Simulation summary

| Compound | Symmetry | System | Functional | Remark | Substitution energy [eV] |
|---|---|---|---|---|---|
| cubic La6In2CO | Fm-3m, No. 225 | In-site Zn, substituted fraction x = 1/8 | HSE06 | doubtful | 1.4 |
| rhombohedral Hf2PSe2 | R-3m, No. 166 | Hf-site Zr, substituted fraction x = 1/14 | HSE06+D3(BJ) | - | -0.2 |